Q: What does DFT-r2SCAN give for Y2O2(SO4) [C2/c]?
A: The static εr is 13.

Q: What does r2SCAN and r2SCAN+rVV10 give for Mo3Se4S2 [P3m1]?
A: The static εr is 12.

Task: estimate the DFT-r2SCAN result for NdS2 (neodymium disulfide) [P21/c].
Answer: static εr 19

Task: estimate the DFT-r2SCAN result for Na2S4O6·2H2O [C2].
Answer: static εr 5

Q: What does r2SCAN and r2SCAN+rVV10 give for HfMo2O8 (hafnium molybdate) [P-3m1]?
A: The static εr is 11.